compound; symmetry; system; theory; binding energy of a single interstitial C atom [eV]; volume occupied by a single inserted C atom [Å3]; Δμ_tot of the cell upon incorporation of a single C atom [Bohr magnetons]
monoclinic Pt₃Pd₄; No. 12; carbon in an interstitial position (Cᵢ); r²SCAN; -0.90; 9.2; 0.00
monoclinic Pd₅B; No. 14; carbon in an interstitial position (Cᵢ); r²SCAN; -1.65; 8.2; 0.00